Computed values

Be on Al's site next to Ge on Al's site in wurtzite AlN in P63mc (charge -1, spin 1/2, about Cs symmetry, nucleus: Be with 4 N at 1.79 to 1.84 Å, part of the defect, 3.15 Å from the atom with the most spin) was studied in r2SCAN on HSE06 geometries (remark: this charge is never the stable one), where its ⁹Be isotropic hyperfine interaction constant a equals -2.74 MHz, its ⁹Be dipolar HFC constant A$_{dip}$ (A∥ = A$_{iso}$ + 2A_dip) equals -0.47 MHz, its beryllium-9 nuclear quadrupole coupling constant (NQCC) equals 0.05 MHz and its N↑ − N↓ in the atom's Voronoi cell equals 0.013 electrons.
The vacancy–Be complex (Vac$_{\mathrm{Ga}}$–Be$_{\mathrm{Ga}}$) in GaN (charge -1, spin 3/2, about C1 symmetry, nucleus: Be with 4 N at 1.76 to 1.82 Å, part of the defect, 1.76 Å from the atom with the most spin) was studied in DD-PBE0 on HSE06 geometries, where its ⁹Be isotropic hyperfine interaction constant a equals 1.42 MHz, its ⁹Be dipolar HFC constant A$_{dip}$ (A∥ = A$_{iso}$ + 2A_dip) equals -0.38 MHz, its beryllium-9 nuclear quadrupole coupling constant (NQCC) equals -0.14 MHz and its N↑ − N↓ in the atom's Voronoi cell equals -0.004 electrons.
Within r2SCAN on HSE06 geometries, the Mg–Be complex (Mg$_{\mathrm{Ga}}$–Be$_{\mathrm{Ga}}$) in monoclinic Ga$_{2}$O$_{3}$ (charge -1, spin 1/2, on the Ga site with 4 O at a mean 1.84 Å and the Ga site with 6 O at a mean 2.00 Å, about C1 symmetry, nucleus: Be with 4 O at 1.63 to 1.73 Å, part of the defect, 1.73 Å from the atom with the most spin) is found to have a ⁹Be isotropic hyperfine interaction constant a of 3.65 MHz, a ⁹Be dipolar HFC constant A$_{dip}$ (A∥ = A$_{iso}$ + 2A_dip) of -1.09 MHz, a beryllium-9 nuclear quadrupole coupling constant (NQCC) of 0.66 MHz and a N↑ − N↓ in the atom's Voronoi cell of -0.009 electrons.
A Be atom occupying an In lattice site in bixbyite In$_{2}$O$_{3}$ in Ia$\bar{3}$ (charge +1, spin 1, on the In site with 6 O at a mean 2.19 Å, about C1 symmetry, nucleus: Be with 3 O at 1.59 to 1.66 Å, part of the defect, 2.95 Å from the atom with the most spin) was studied in hybrid DFT (HSE06) (remark: a lower, rearranged state exists), where its ⁹Be isotropic hyperfine interaction constant a equals 0.47 MHz, its ⁹Be dipolar HFC constant A$_{dip}$ (A∥ = A$_{iso}$ + 2A_dip) equals 0.19 MHz, its beryllium-9 nuclear quadrupole coupling constant (NQCC) equals 2.01 MHz, its η equals 0.12, its N↑ − N↓ in the atom's Voronoi cell equals -0.005 electrons and its s-projected spin magnetization within the atom's PAW sphere equals -0.001 electrons.
The Be–Be complex (Be$_{\mathrm{B}}$–Be$_{\mathrm{B}}$) in h-BN (at the measured lattice, charge 0, spin 1, about C1 symmetry, nucleus: Be with 3 N at 1.55 to 1.59 Å, part of the defect, 1.59 Å from the atom with the most spin) was studied in DD-PBE0 on HSE06 geometries, where its ⁹Be isotropic hyperfine interaction constant a equals 2.45 MHz, its ⁹Be dipolar HFC constant A$_{dip}$ (A∥ = A$_{iso}$ + 2A_dip) equals -0.87 MHz, its beryllium-9 nuclear quadrupole coupling constant (NQCC) equals 2.40 MHz and its N↑ − N↓ in the atom's Voronoi cell equals 0.015 electrons.
Within r2SCAN on HSE06 geometries, the N–Be complex (N$_{\mathrm{C}}$–Be$_{\mathrm{C}}$) in cubic diamond (C) (charge +1, spin 1, about C3v symmetry, nucleus: Be with 1 N at 1.59 Å and 3 C at 1.71 Å, part of the defect, 1.71 Å from the atom with the most spin) is found to have a ⁹Be isotropic hyperfine interaction constant a of 3.35 MHz, a ⁹Be dipolar HFC constant A$_{dip}$ (A∥ = A$_{iso}$ + 2A_dip) of 1.50 MHz, a beryllium-9 nuclear quadrupole coupling constant (NQCC) of -0.40 MHz and a N↑ − N↓ in the atom's Voronoi cell of 0.178 electrons.